Computed values

clean (0001) face of Al2O3 in the alpha phase, C atom (bonded to H and 2 C, and to Al of the surface) of intact adsorbed ZrCp(NMe2)3, coverage 0.73 per nm² | r2SCAN ΔSCF on r2SCAN+rVV10 geometries (remark: not checked against measurements; partly dissociated, with a bond stretched by over 18%; at best metastable, as a reacted form is lower) | core-level C 1s binding-energy shift (relative to C bonded to H, 2 C and Zr in gaseous ZrCp(NMe2)3): -0.49 eV | initial-state part of the C 1s shift (relative to C bonded to H, 2 C and Zr in gaseous ZrCp(NMe2)3): 0.29 eV | final-state (screening) part of the C 1s shift (relative to C bonded to H, 2 C and Zr in gaseous ZrCp(NMe2)3): -0.78 eV
gas-phase reaction AgCp + H2O → Ag(OH) + CpH | PBE0-D3(BJ) (remark: not checked against measurements) | reaction enthalpy ΔH_r at T = 298 K: 74.0 kJ/mol | entropy of reaction, ΔS_rxn (T = 298 K, P = 1 bar): 5 J/(mol K)
amorphous HfO2 with 6.7 OH per nm², dimethylbis(methylcyclopentadienyl)hafnium adsorbed on a full inhibitor layer of butanethiol (bound by BuSH + OH* → C4H9S* + H2O; 3.3 per nm²), less one molecule per cell,, 1.19 nm² cell, gas at 10 Pa | transition-state theory on ωB97M-V//r2SCAN+rVV10 (remark: not checked against measurements; one patch of a glass that a learned potential made; with estimated vibrations) | log₁₀ of the equilibrium fractional surface coverage of the undissociated molecule at 250 °C, reactions excluded: -5.6
the gas-phase dissociative electron attachment e⁻ + BMeF2 → BMeF⁻ + F | r2SCAN-D4//ωB97X-D3(BJ) (remark: not checked against measurements) | thermochemical threshold E_th(0 K): 7.09 eV
amorphous indium gallium zinc oxide with an atomic ratio of In:Ga:Zn = 3:1:1, In atom (bonded to 6 O; 3.74 Å from the defect) at an O vacancy holding one H (charge -1; as H on metal; the missing O was bonded to 3 In; nearest metals In at 1.8 Å, In at 1.9 Å, In at 2.1 Å, Ga at 3.5 Å and In at 3.7 Å) | HSE06 on r2SCAN geometries (remark: such values missed their lab check, which had only other elements; a learned potential made the glass; it may ionize in a larger cell; metals trap two of the electrons, and in HSE06 such forms are almost never as stable as charge +1) | ¹¹⁵In quadrupolar coupling constant C_Q: -133 MHz
wurtzite GaN (space group P6_3mc), Nb(Ga) center, net spin 1 μB at charge +1 and 2 μB at charge 0 | r2SCAN (remark: one charge would lose its carrier to a band; this method missed its lab check) | (+1/0) charge transition level above the VBM: 2.51 eV | (+1/0) charge transition level below the CBM: -0.15 eV
OH⁻-mediated cleavage of the Si-O bond of Si(OCH3)2(CH2CH2CH3)-OCH3 in water, 3 further explicit waters, etchant at 1 mol/L, associative path | PBE0-D3(BJ)/SMD//B3LYP-D4 (remark: this method missed its lab check) | relative Gibbs energy of the pre-reactive complex (25 °C, separated reactants as zero): 36.6 kJ/mol | free energy of the Si–O bond-forming transition state TS1 relative to the isolated reactants at 25 °C: 86.7 kJ/mol | G_rel of the intermediate (adduct, 25 °C, separated reactants as reference): 42.4 kJ/mol | ΔG‡ of the second TS (Si–O scission with H transfer, 25 °C) measured from the separated reactants: 63.3 kJ/mol | ΔG(separated reactants → product complex) at 25 °C: -3.5 kJ/mol
the reaction SiH4* + Br* → SiH3* + HBr* on Si-terminated C54-TiSi2(111) | harmonic transition-state theory on rev-vdW-DF2 (remark: this method missed its lab check on barriers) | lg(k_rev/s⁻¹) at 300 °C, site-normalised, unit coverages: 10.6
Mg-doped, O-deficient tetragonal HfO2 (P42/nmc) with Mg on 3.12% of cation sites and compensating vacancies on 1.56% of O sites, clamped to the polar phase's (111) plane at -2% biaxial strain, in its own lowest orientation, one quasi-random Hf31MgO63 cell | r2SCAN+rVV10 (remark: this method missed its lab check; the tetragonal cell is distorted, and is tetragonal only on average) | energy above the polar Pca2_1 film: 38.4 meV per formula unit
gas-phase dissociative ionization e⁻ + GaMe3(NHMe2) → GaMe2(NHMe2)⁺ + CH3 + 2 e⁻ | r2SCAN-D4//ωB97X-D3(BJ) (remark: not checked against measurements) | thermochemical threshold E_th(0 K): 7.91 eV
amorphous InGaZnO4 with a low mass density of 4.75 g cm⁻³, Ga atom (bonded to 4 O; 3.43 Å from the defect) at interstitial H (charge -1; as H on metal; nearest metals Ga at 1.5 Å, In at 3.0 Å, Ga at 3.2 Å, Ga at 3.4 Å and Ga at 3.5 Å) | LAK on r2SCAN geometries (remark: such values missed their lab check; a learned potential made the glass; usually not the lowest form at this charge) | ⁷¹Ga quadrupole coupling constant (C_Q): -15.8 MHz
amorphous In-Zn oxide (In:Zn = 1:5), O atom (bonded to 4 Zn; 2.54 Å from the defect) at interstitial H (charge -1; as H on metal; nearest metals Zn at 1.6 Å, Zn at 1.9 Å, Zn at 2.4 Å, Zn at 2.4 Å and Zn at 2.9 Å) | HSE06 on r2SCAN geometries (remark: such values missed their lab check; a learned potential made the glass; usually not the lowest form at this charge) | ¹⁷O QCC (C_Q): 2.79 MHz
unsupported (011) nanosheet comprising 12 cationic layers of orthorhombic Pca21-Hf0.5Zr0.5O2, polar axis c, Hf and Zr in alternate planes, with 3 H2O taken up on each face and 1 × (H⁺ taken off on the positive face and H⁺ added on the negative face) per 37 Å² cell | r2SCAN+rVV10 (remark: not checked against measurements; some molecules are loosely bound and turn easily; sensitive to the arrangement of H; the k-mesh can miss a band edge) | ionization potential (IP) on the positive-polarization side: 6.45 eV | ionisation energy at the polarisation's negative face: 6.42 eV | depth of the conduction band minimum below the vacuum level of the positive polar face: 2.05 eV | electron affinity E_vac − E_C on the side with negative bound polarization charge: 2.02 eV | calculated band gap (counting any surface states): 4.40 eV
decomposition of gaseous CH3Cl⁻ (loosely associated fragments) into neutral CH2Cl and the H⁻ anion | ωB97M-V//ωB97X-D3(BJ) (remark: not checked against measurements) | dissociation energy at 0 K: 3.59 eV
added Ba atom in a-SiCN:H (H content 39 at.%), charge +2, Fermi level at mid-gap, mean over cells' lowest sites | DD-PBE0 on r2SCAN geometries (remark: not checked against measurements; the glass is a bond-switching model; the glass settled further in some cells) | formation energy with μ_Ba set to the energy of an isolated Ba atom: -2.28 eV
an isolated pair of neutral N and Ta atoms, lowest electronic state found, head-on collision, by centre-of-mass energy | scalar-relativistic r2SCAN (remark: not checked against measurements) | minimum internuclear distance at a collision energy of 300 eV: 0.657 angstrom | minimum internuclear distance at a collision energy of 1000 eV: 0.4572 angstrom | minimum internuclear distance at a collision energy of 3000 eV: 0.308 angstrom
aqueous cleavage of the Ge-Ge bond of GeH3-GeH3 (a cluster model of germanium) by F⁻, 3 further explicit waters, etchant at 1 mol/L, direct path with no adduct | LC-ωPBE-D3(BJ)/SMD//B3LYP-D4 (remark: this method missed its lab check; ωB97M-V's barriers for Ge and SiGe are far above those from measured etch rates) | maximum Gibbs energy rise from the reactants or any minimum to a later transition state at 25 °C: 165.5 kJ/mol | log10 k (Eyring, per bond, k in s⁻¹, 25 °C, 1 M etchant): -16.2
surface step CH3CH* + O* → CH3C* + OH* on the (111) face of rhodium | optB88-vdW//rev-vdW-DF2 (remark: not checked against measurements) | reaction energy at infinite separation of the adsorbed species: -0.50 eV
cluster of 2 Mo atoms on a MoTe2 monolayer, unreacted with the surface | HSE06+D3(BJ)//r2SCAN+rVV10 (remark: the same calculation in r2SCAN+rVV10 missed its lab check; rests on an intact structure that is metastable against reacting with the surface) | energy of the heaped or upright form less the flat-lying form: 0.19 eV
amorphous indium gallium zinc oxide with an atomic ratio of In:Ga:Zn = 5:1:6, O atom (bonded to 1 In, 1 Ga and 1 Zn; 3.40 Å from the defect) at an O vacancy (charge +2; the missing O was bonded to 2 In and 2 Zn; nearest metals In at 2.2 Å, Zn at 2.2 Å, Zn at 2.2 Å, In at 2.3 Å and Zn at 3.6 Å) | r2SCAN (remark: such values missed their lab check; a learned potential made the glass; includes a lasting rearrangement of the glass) | ¹⁷O QCC (C_Q): 6.26 MHz | electric field gradient asymmetry parameter: 0.35
oxidation by aqueous H2SO5 of the Si–Si bond in silicon modeled as a Si(SiH3)2(OH)–SiH3 cluster, 3 further explicit waters, etchant at 1 mol/L, its parts already together, multistep oxidation | ωB97M-V/SMD//B3LYP-D4 (remark: this method missed its lab check) | electronic energy of the reactant complex relative to the isolated reactants: -38.3 kJ/mol | ΔE_el(separated reactants → TS1, Si–O formation + H transfer): 31.0 kJ/mol | electronic energy ΔE of the addition intermediate referenced to the free reactants: 28.1 kJ/mol | electronic energy of the second transition state relative to the separated reactants (Si-O forms, Si-Si breaks, O-O breaks and H transfer): 34.7 kJ/mol | electronic energy of the exit-channel complex relative to the separated-reactant asymptote: -574.3 kJ/mol
IrAl (space group Pm-3m), randomly placed Al atoms on Ir sites, 2.8 per 100 lattice sites, or 6% of the Ir sites | PBEsol | mass per unit volume: 12.9 g cm⁻³ | volume change relative to the perfect crystal with the same number of lattice sites (uncertainty at least 0.5 percentage points): 0.7 %
an isolated pair of neutral Cl and Mn atoms, lowest electronic state found, head-on collision, by centre-of-mass energy | scalar-relativistic LDA (remark: not checked against measurements) | minimum internuclear distance at a collision energy of 1 eV: 1.546 angstrom | minimum internuclear distance at a collision energy of 3 eV: 1.486 angstrom | minimum internuclear distance at a collision energy of 10 eV: 1.349 angstrom | minimum internuclear distance at a collision energy of 30 eV: 1.154 angstrom | minimum internuclear distance at a collision energy of 100 eV: 0.893 angstrom | minimum internuclear distance at a collision energy of 300 eV: 0.692 angstrom
BaPt (space group P63/mmc) | r2SCAN + Boltzmann transport with electron-phonon scattering (remark: this method missed its lab check; may not be converged) | electrical resistivity due to phonon scattering at 295 K, current along a: 28.5 μΩ cm | ρ_ph along the c axis at 295 K: 26.3 μΩ cm | phonon-limited resistivity 3/Tr(σ) at 295 K: 27.7 μΩ cm | electron mean free path at 295 K, ρλ/ρ_ph: 18.0 nm
wurtzite AlN with Be on 12.5% of the cation sites and Si on 12.5% of the cation sites, stress-free, one quasi-random Al36Be6Si6N48 cell, uniform polarization reversal through the layered hexagonal structure | HSE06 on r2SCAN+rVV10 geometries (remark: not checked against measurements) | polarization reversal barrier: 266.1 meV per formula unit
amorphous oxide of Ga and Zn in the atomic ratio 1:1, O atom (bonded to 2 Ga and 1 Zn at 1.85 to 1.99 Å), defect-free, quenched sample 1 | LAK on r2SCAN geometries (remark: such values missed their lab check; a learned potential made the glass) | ¹⁷O QCC (C_Q): -4.74 MHz
elementary step Al(CH3CH(CH2)CH3)F2* → F* + Al(CH3CH(CH2)CH3)F* on the Al termination of Al3Ti(110) | r2SCAN+rVV10//rev-vdW-DF2 (remark: this method puts whole depositions too far uphill) | reaction energy at infinite separation of the adsorbed species: 0.49 eV
aqueous oxidation of the Si-H bond of Si(AsH2)(SiH3)(OH)-H (a cluster model of silicon with arsenic) by H2O2, 3 further explicit waters, etchant at 1 mol/L, multistep oxidation | r2SCAN-D4/SMD//B3LYP-D4 (remark: this method missed its lab check) | maximum Gibbs energy rise from the reactants or any minimum to a later transition state at 25 °C: 69.3 kJ/mol | log10 k (Eyring, per bond, k in s⁻¹, 25 °C, 1 M etchant): 0.7
monoclinic Al8Mo3 (space group C2/m), V(Al) center, the 4i Al site whose nearest neighbor is Al at 2.65 Å, cell with β = 101° | r2SCAN | ΔV_rel, 220-site supercell: -6.5 Å3 | shortest vacancy–Al distance: 2.42 angstrom
*SiCl3 → *SiCl2 + *Cl on t-MoSi2(112) (tetragonal phase, Si-terminated) | rev-vdW-DF2 (remark: this method missed its lab check) | barrier height from the adsorbed reactant to the transition state: 0.23 eV
tetragonal ScCu2Si2 (space group I4/mmm) | TASK (remark: not checked against measurements) | (ρ₀λ)_a, constant mean free path: 18.5 ×10⁻¹⁶ Ω m² | ρ₀λ product along c (constant mean free path approximation): 18.2 ×10⁻¹⁶ Ω m² | (ρ₀λ)_avg, average over transport directions, constant mean free path: 18.4 ×10⁻¹⁶ Ω m²
Ru_2 on the (101) surface of α-cristobalite SiO2 bearing 4.9 F atoms per nm², lowest form found, unreacted with the surface | PBEsol (remark: the same calculation in r2SCAN+rVV10 missed its lab check; rests on an intact structure that is metastable against reacting with the surface) | energy per metal atom referenced to the bulk phase of the metal: 5.46 eV | mean adsorption energy per atom relative to free atoms (positive = exothermic): 2.31 eV